Computed values

Q: What does HSE06 give for Li substituting for Ga (Li_Ga) in beta-Ga2O3 (C2/m) (lowest-energy structure taken separately for each charge) (remark: the supercell may bias an open shell's anisotropy; not checked against measurements)?
A: The (0/-1) charge transition level above the VBM at -1.5% hydrostatic volume change is 1.334 eV, the (0/-1) charge transition level above the VBM at +1.5% hydrostatic volume change is 1.373 eV, the (0/-1) charge transition level above the VBM at -2% biaxial strain in the (001) plane is 1.271 eV, the (0/-1) charge transition level above the VBM at +2% biaxial strain in the (001) plane is 1.371 eV, the (0/-1) charge transition level above the VBM at -1% strain under uniaxial stress along [100] is 1.321 eV and the (0/-1) charge transition level above the VBM at +1% strain under uniaxial stress along [100] is 1.387 eV.

Q: What does HSE06 give for a Cl–vacancy defect pair (Cl_O–V_O) in corundum (Al2O3) (lowest-energy structure taken separately for each charge) (remark: the supercell may bias an open shell's anisotropy; not checked against measurements)?
A: The (+1/0) charge transition level above the VBM at -1.5% hydrostatic volume change is 6.755 eV, the (+1/0) charge transition level above the VBM at +1.5% hydrostatic volume change is 6.582 eV, the (+1/0) charge transition level above the VBM at -2% biaxial strain in the (001) plane is 6.729 eV, the (+1/0) charge transition level above the VBM at +2% biaxial strain in the (001) plane is 6.318 eV, the defect level E(+1/0) − Ev in the most stable orientation, uniaxially stressed along [100] to -1% strain is 6.679 eV and the defect level E(+1/0) − Ev in the most stable orientation, uniaxially stressed along [100] to +1% strain is 6.603 eV.

Q: What does HSE06 give for Si on Hf's site next to interstitial O in HfO2 (Pca21) (in its lowest form at each charge) (remark: not checked against measurements)?
A: The (0/-2) charge transition level above the VBM at -1.5% hydrostatic volume change is 2.358 eV, the (0/-2) charge transition level above the VBM at +1.5% hydrostatic volume change is 2.287 eV, the (0/-2) charge transition level above the VBM at -2% biaxial strain in the (001) plane is 2.045 eV, the (0/-2) charge transition level above the VBM at +2% biaxial strain in the (001) plane is 2.474 eV, the (0/-2) charge transition level above the VBM at -1% strain under uniaxial stress along [100] is 2.295 eV and the (0/-2) charge transition level above the VBM at +1% strain under uniaxial stress along [100] is 2.347 eV.

Task: estimate the HSE06 result for a F–H defect pair (F_i–H_i) in α-quartz SiO2 (P3221) (lowest-energy structure taken separately for each charge) (remark: the pair may not be bound; not checked against measurements).
Answer: (0/-2) charge transition level above the VBM at -1.5% hydrostatic volume change 6.537 eV, (0/-2) charge transition level above the VBM at +1.5% hydrostatic volume change 6.552 eV, (0/-2) charge transition level above the VBM at -2% biaxial strain in the (001) plane 6.509 eV, (0/-2) charge transition level above the VBM at +2% biaxial strain in the (001) plane 6.566 eV, defect level E(0/-2) − Ev in the most stable orientation, uniaxially stressed along [100] to -1% strain 6.546 eV and defect level E(0/-2) − Ev in the most stable orientation, uniaxially stressed along [100] to +1% strain 6.553 eV

Q: What does HSE06 give for F on O's site in Si2N2O (Cmc21) (in its lowest form at each charge) (remark: not checked against measurements)?
A: The (+1/-1) charge transition level above the VBM at -1.5% hydrostatic volume change is 3.862 eV, the (+1/-1) charge transition level above the VBM at +1.5% hydrostatic volume change is 3.901 eV, the (+1/-1) charge transition level above the VBM at -2% biaxial strain in the (001) plane is 3.840 eV, the (+1/-1) charge transition level above the VBM at +2% biaxial strain in the (001) plane is 4.002 eV, the (+1/-1) charge transition level above the VBM at -1% strain under uniaxial stress along [100] is 3.856 eV and the (+1/-1) charge transition level above the VBM at +1% strain under uniaxial stress along [100] is 3.890 eV.

Q: What does HSE06 give for N substituting for O (N_O) in baddeleyite (ZrO2) (lowest-energy structure taken separately for each charge) (remark: the supercell may bias an open shell's anisotropy; not checked against measurements)?
A: The (+4/+2) charge transition level above the VBM at -1.5% hydrostatic volume change is 1.460 eV, the (+4/+2) charge transition level above the VBM at +1.5% hydrostatic volume change is 1.573 eV, the (+4/+2) charge transition level above the VBM at -2% biaxial strain in the (001) plane is 1.618 eV, the (+4/+2) charge transition level above the VBM at +2% biaxial strain in the (001) plane is 1.521 eV, the (+4/+2) charge transition level above the VBM at -1% strain under uniaxial stress along [100] is 1.509 eV and the (+4/+2) charge transition level above the VBM at +1% strain under uniaxial stress along [100] is 1.517 eV.

Task: estimate the HSE06 result for W substituting for Al (W_Al) in wurtzite AlN (P63mc) (lowest-energy structure taken separately for each charge) (remark: not checked against measurements).
Answer: (+2/+1) charge transition level above the VBM at -1.5% hydrostatic volume change 2.250 eV, (+2/+1) charge transition level above the VBM at +1.5% hydrostatic volume change 2.258 eV, (+2/+1) charge transition level above the VBM at -2% biaxial strain in the (001) plane 2.471 eV, (+2/+1) charge transition level above the VBM at +2% biaxial strain in the (001) plane 2.059 eV, defect level E(+2/+1) − Ev in the most stable orientation, uniaxially stressed along [100] to -1% strain 2.306 eV and defect level E(+2/+1) − Ev in the most stable orientation, uniaxially stressed along [100] to +1% strain 2.229 eV

Task: estimate the HSE06 result for an As–vacancy defect pair (As_N–V_Ga) in hexagonal GaN (lowest-energy structure taken separately for each charge) (remark: not checked against measurements).
Answer: (-2/-3) charge transition level above the VBM at -1.5% hydrostatic volume change 3.168 eV, (-2/-3) charge transition level above the VBM at +1.5% hydrostatic volume change 2.991 eV, (-2/-3) charge transition level above the VBM at -2% biaxial strain in the (001) plane 3.297 eV, (-2/-3) charge transition level above the VBM at +2% biaxial strain in the (001) plane 2.705 eV, defect level E(-2/-3) − Ev in the most stable orientation, uniaxially stressed along [100] to -1% strain 3.101 eV and defect level E(-2/-3) − Ev in the most stable orientation, uniaxially stressed along [100] to +1% strain 3.042 eV

Task: estimate the HSE06 result for Na substituting for In (Na_In) in bixbyite In2O3 (lowest-energy structure taken separately for each charge) (remark: its two charges lie on unlike sites or axes; not checked against measurements).
Answer: (0/-2) charge transition level above the VBM at -1.5% hydrostatic volume change 1.553 eV, (0/-2) charge transition level above the VBM at +1.5% hydrostatic volume change 1.500 eV, charge transition level ε(0/-2) relative to the VBM at -2% biaxial strain in the (001) plane, most favorable defect orientation 1.649 eV, charge transition level ε(0/-2) relative to the VBM at +2% biaxial strain in the (001) plane, most favorable defect orientation 1.528 eV, defect level E(0/-2) − Ev in the most stable orientation, uniaxially stressed along [110] to -1% strain 1.567 eV and defect level E(0/-2) − Ev in the most stable orientation, uniaxially stressed along [110] to +1% strain 1.526 eV

Q: What does HSE06 give for interstitial Ge in diamond-cubic Ge (Fd-3m) (in its lowest form at each charge)?
A: The (+2/0) charge transition level above the VBM at -1.5% hydrostatic volume change is 0.297 eV, the (+2/0) charge transition level above the VBM at +1.5% hydrostatic volume change is 0.301 eV, the charge transition level ε(+2/0) relative to the VBM at -2% biaxial strain in the (001) plane, most favorable defect orientation is 0.177 eV, the charge transition level ε(+2/0) relative to the VBM at +2% biaxial strain in the (001) plane, most favorable defect orientation is 0.094 eV, the defect level E(+2/0) − Ev in the most stable orientation, uniaxially stressed along [110] to -1% strain is 0.217 eV and the defect level E(+2/0) − Ev in the most stable orientation, uniaxially stressed along [110] to +1% strain is 0.231 eV.

Task: estimate the HSE06 result for B on C's site next to P on Si's site in 3C-SiC (F-43m) (in its lowest form at each charge) (remark: not checked against measurements).
Answer: (+1/0) charge transition level above the VBM at -1.5% hydrostatic volume change 0.191 eV, (+1/0) charge transition level above the VBM at +1.5% hydrostatic volume change 0.183 eV, charge transition level ε(+1/0) relative to the VBM at -2% biaxial strain in the (001) plane, most favorable defect orientation 0.217 eV, charge transition level ε(+1/0) relative to the VBM at +2% biaxial strain in the (001) plane, most favorable defect orientation 0.111 eV, defect level E(+1/0) − Ev in the most stable orientation, uniaxially stressed along [110] to -1% strain 0.191 eV and defect level E(+1/0) − Ev in the most stable orientation, uniaxially stressed along [110] to +1% strain 0.162 eV

Task: estimate the HSE06 result for B on Si's site next to In on Si's site in diamond cubic Si (Fd-3m) (in its lowest form at each charge) (remark: the spin is unsure).
Answer: (0/-1) charge transition level above the VBM at -1.5% hydrostatic volume change 0.231 eV, (0/-1) charge transition level above the VBM at +1.5% hydrostatic volume change 0.265 eV, charge transition level ε(0/-1) relative to the VBM at -2% biaxial strain in the (001) plane, most favorable defect orientation 0.167 eV, charge transition level ε(0/-1) relative to the VBM at +2% biaxial strain in the (001) plane, most favorable defect orientation 0.131 eV, defect level E(0/-1) − Ev in the most stable orientation, uniaxially stressed along [110] to -1% strain 0.193 eV and defect level E(0/-1) − Ev in the most stable orientation, uniaxially stressed along [110] to +1% strain 0.229 eV

Q: What does HSE06 give for a Si vacancy (V_Si) in hafnon (HfSiO4) (lowest-energy structure taken separately for each charge) (remark: the same atoms are lower as another defect; the supercell may bias an open shell's anisotropy; not checked against measurements)?
A: The (0/-1) charge transition level above the VBM at -1.5% hydrostatic volume change is 2.298 eV, the (0/-1) charge transition level above the VBM at +1.5% hydrostatic volume change is 2.306 eV, the (0/-1) charge transition level above the VBM at -2% biaxial strain in the (001) plane is 2.323 eV, the (0/-1) charge transition level above the VBM at +2% biaxial strain in the (001) plane is 2.290 eV, the defect level E(0/-1) − Ev in the most stable orientation, uniaxially stressed along [100] to -1% strain is 2.312 eV and the defect level E(0/-1) − Ev in the most stable orientation, uniaxially stressed along [100] to +1% strain is 2.300 eV.

Task: estimate the HSE06 result for a N–N defect pair (N_O–N_O) in A-La2O3 (lowest-energy structure taken separately for each charge) (remark: the pair may not be bound; the supercell may bias an open shell's anisotropy; not checked against measurements).
Answer: (+2/-2) charge transition level above the VBM at -1.5% hydrostatic volume change 2.979 eV, (+2/-2) charge transition level above the VBM at +1.5% hydrostatic volume change 3.027 eV, (+2/-2) charge transition level above the VBM at -2% biaxial strain in the (001) plane 2.980 eV, (+2/-2) charge transition level above the VBM at +2% biaxial strain in the (001) plane 2.927 eV, defect level E(+2/-2) − Ev in the most stable orientation, uniaxially stressed along [100] to -1% strain 2.974 eV and defect level E(+2/-2) − Ev in the most stable orientation, uniaxially stressed along [100] to +1% strain 2.989 eV

Q: What does HSE06 give for Cu at a substitutional site (Cu_C) in diamond (C) (lowest-energy structure taken separately for each charge)?
A: The (0/-1) charge transition level above the VBM at -1.5% hydrostatic volume change is 2.732 eV, the (0/-1) charge transition level above the VBM at +1.5% hydrostatic volume change is 2.705 eV, the charge transition level ε(0/-1) relative to the VBM at -2% biaxial strain in the (001) plane, most favorable defect orientation is 2.404 eV, the charge transition level ε(0/-1) relative to the VBM at +2% biaxial strain in the (001) plane, most favorable defect orientation is 2.326 eV, the defect level E(0/-1) − Ev in the most stable orientation, uniaxially stressed along [110] to -1% strain is 2.625 eV and the defect level E(0/-1) − Ev in the most stable orientation, uniaxially stressed along [110] to +1% strain is 2.545 eV.

Q: What does HSE06 give for As substituting for Si (As_Si) in β-Si3N4 (lowest-energy structure taken separately for each charge) (remark: not checked against measurements)?
A: The (-1/-3) charge transition level above the VBM at -1.5% hydrostatic volume change is 4.965 eV, the (-1/-3) charge transition level above the VBM at +1.5% hydrostatic volume change is 4.866 eV, the (-1/-3) charge transition level above the VBM at -2% biaxial strain in the (001) plane is 4.904 eV, the (-1/-3) charge transition level above the VBM at +2% biaxial strain in the (001) plane is 4.903 eV, the defect level E(-1/-3) − Ev in the most stable orientation, uniaxially stressed along [100] to -1% strain is 4.934 eV and the defect level E(-1/-3) − Ev in the most stable orientation, uniaxially stressed along [100] to +1% strain is 4.920 eV.